compound	case	theory	remark	energy of reactive adsorption from the gas phase, negative for exothermic adsorption [eV]
GaMe3 adsorbed on GaN(0001), with three F for every four top Ga atoms	coverage 0.95 per nm², reacted: split into GaC2H6 (on F and Ga) and CH3 (on Ga), 1 Ga-C bond opened	rev-vdW-DF2//r2SCAN+rVV10	not checked against measurements; the slab has an unscreened polarization field; other products may be lower	-2.91
Ti(OiPr)4 adsorbed on hydroxylated rutile SnO2(110), with 4.7 terminal OH and 4.7 bridging OH per nm²	coverage 0.58 per nm², reacted: TiC12H29O4 (with H from the surface, on O)	HSE06-D3//r2SCAN+rVV10	not checked against measurements; depends on the slab's thickness; other products may be lower	-1.83